Computed values

Within PBEsol, Nb5Co5RuPt in Imm2 (remark: doubtful: the cell and its end members may not have kept one structure) is found to have an energy of mixing from Nb5Ru6Pt and Nb5Co6Pt in the Immm structure of 13.13 meV/atom.
Within HSE06, Nb5Co4Ru2Pt in Imm2 (remark: doubtful: it includes the strain energy of another functional's geometry) is found to have an energy of mixing from Nb5Ru6Pt and Nb5Co6Pt in the Immm structure of -17.69 meV/atom.